Computed values

Compound  Symmetry  Case  Method  Result
Cu8Ni4Y  I4/mmm  -  r²SCAN  net magnetization 0.00 μ_B/atom
Hf4CuSi4  C2/m  (001) surface  r²SCAN  workfunction 4.14 eV